Crystal & Symmetry & System & Functional & Remark & Result \\
\hline
Cs$_{4}$Sb$_{2}$O$_{5}$ & Cm, No. 8 & - & HSE & - & mean nearest-neighbour (NN) distance of antimony for a coordination number of 3 1.946 Å \\
CaMn$_{2}$SnO$_{6}$ & R3, No. 146 & Mg on the Mn site (site 2 of 2), 1-in-8 replacement & BEEF-vdW & - & computed largest spacing between adjacent energy levels near the Fermi level 0.597 eV; computed E$_{gap}$ (HOMO-LUMO) 0.597 eV \\
CuHgSeBr & Pmma, No. 51 & Sb on the Hg site (site 2 of 2), 1-in-8 replacement & r²SCAN & - & substitutional energy 1.92 eV \\
Ca3LaPd4 & P4/mmm & Ba substituting for La, 1 in 4 & HSE & doubtful & average DOS within approximately ±0.4 eV of the Fermi level 0.287 states/eV per atom \\